Simulation summary

Compound, Method, Minimum bond length from adsorbed-species aluminum to surface titanium [angstrom], Shortest aluminum-aluminum bond from adsorbate to surface [angstrom], Minimum bond length from adsorbed-species bromine to surface aluminum [angstrom], Aluminum–bromine bond length in the adsorbate [angstrom], Aluminum–carbon bond length in the adsorbate [angstrom], Longest C–C bond in the adsorbed species [angstrom]
Al(CH3CH(CH2)CH3)Br* on Al-terminated Al3Ti(110), rev-vdW-DF2, 2.68, 2.83, 2.57, 2.57, 1.99, 1.54